1. Sc2InN3 (P-3m1), at 3 GPa: revPBE calculated band gap 1.07 eV
2. W₃Ge₂Si₄ (Fmm2, orthorhombic): GGA-PBE calculated band gap 0.00 eV
3. AlIn₃N₄ (Pm, monoclinic), (001) biaxial strain, ε∥ = +3%, ε⊥ = 0: HSE06@PBE calculated band gap 1.10 eV
4. InLuLi₂I₆ (Fm3̄m, cubic): GGA-PBE calculated band gap 1.63 eV
5. AlGaN₂ (R3m, rhombohedral): PBE0@PBE calculated band gap 4.86 eV
6. TaVO4 (Cmmm), spins ferromagnetic: GGA-PBE calculated band gap 0.00 eV
7. PtCrRb₄F₁₂ (R3̄m, rhombohedral), fixed K₄CrPtF₁₂ cell: r²SCAN calculated band gap 0.85 eV
8. Zr₅Hf₂N₇ (C2/m, monoclinic), (010) in-plane biaxial strain of -1.2%: GGA-PBEsol calculated band gap 0.00 eV
9. NiPtFe₆ (P6̄m2, hexagonal): GGA-PBEsol calculated band gap 0.00 eV
10. defect chalcopyrite CdGa2S4 (I-4): HSE06@PBE calculated band gap 3.27 eV [measured: band gap 3.44 eV (298 K, direct; nature of gap disputed, absorption)]
11. SnGe₆Si (R3m, rhombohedral): GFN1-xTB (tight binding) calculated band gap 0.00 eV
12. MoWSe₃Te (P3m1, trigonal), (0001) in-plane biaxial strain of +0.8%: HSE06@PBE calculated band gap 1.16 eV
13. Ga₂ScN₃ (P3m1, trigonal): WC calculated band gap 1.99 eV
14. novgorodovaite (CaCH₂O₃Cl), (001) in-plane biaxial strain of -1%: LAK calculated band gap 4.11 eV
15. cubic NbNaO₃: LDA calculated band gap 1.66 eV [measured: optical gap 3.29 eV (cubic, powder, polymerised gel synthesis, UV-visible absorption)]
16. W₂SSe₃ (P3m1, trigonal): rev-vdW-DF2 calculated band gap 0.91 eV
17. Sc₂CdSi₂O₈ (P3̄c1, trigonal): GGA-PBE calculated band gap 3.73 eV
18. α-MnNaO₂ (C2/m, monoclinic): HSE (remark: not the ground state) calculated band gap 3.54 eV
19. Cu₂Se (Pn3̄m, cubic): LDA calculated band gap 1.68 eV [measured: Cu2Se (phase not stated): band gap 1.23 eV]
20. Al₂O₃ (P3₁21, trigonal): GGA-PBE calculated band gap 3.45 eV [measured: Al2O3 (phase not stated): band gap 8.7 eV (approximate value)]
21. α-Sn (Fd3̄m, cubic), +1.6% [001] uniaxial strain: PW91 calculated band gap 0.00 eV [measured: unstrained Sn (α, Fd-3m): band gap 0.0 eV (0 K)]
22. Ga₃In₃As₅Sb (Pm, monoclinic), under +0.75% shear between [001] and [010]: PW91 calculated band gap 0.00 eV
23. AlInScN₃ (P3̄m1, trigonal), P3̄m1 configuration, 17% heteroatomic pairs: WC calculated band gap 0.67 eV
24. HTT NiLa₂O₄, P = 2 GPa: PBE+rVV10L calculated band gap 0.00 eV [measured: NiLa2O4 (K2NiF4 type, I4/mmm) at ambient pressure: band gap 4.0 eV]